Simulation summary

- intermetallic Ba4Ca8AlPb3 in No. 8: r2SCAN average distance from Al to its 9 nearest neighbors 3.476 angstrom, average distance from Pb to its 9 nearest neighbors 3.509 angstrom